Calculated properties

crystal	symmetry	method	remark	result
Mo2NiRh	Pmm2	DFT-PBEsol	-	bulk modulus K 280 GPa
As2KPt2	I4/mmm	PET-OMat-S (machine-learned potential)	-	formation energy per atom -0.42 eV atom⁻¹
Au4Se5Te	I4/m	DFT (r2SCAN)	-	bulk modulus K 88 GPa
OSSb2Se	P1	hybrid DFT (HSE06)	doubtful: the cells may differ in a second way, such as a distortion that only some of them made, so their differences needn't come from the stated change	calculated smallest direct gap 1.714 eV